PBEsol run on As1 Ga1 P1 Tl1 (P3m1, No. 156), +2% strain applied along the [0001] axis finished: unit cell dimension a = 4.077 Å, unit cell dimension c = 6.971 Å, calculated density = 6.288 g cm⁻³, mean nearest-neighbour (NN) spacing = 2.504 Å, shortest center-to-vertex distance in the P coordination polyhedron = 2.460 Å, longest P–X distance (X = first-shell neighbor) = 2.617 Å